gaseous BPhCl2, name: dichloro(phenyl)borane | ωB97X-D3(BJ) | Hirshfeld charge on the B atom: 0.16 e | Hirshfeld charge on the phenyl ligand: -0.02 e | Hirshfeld charge on each Cl atom: -0.07 e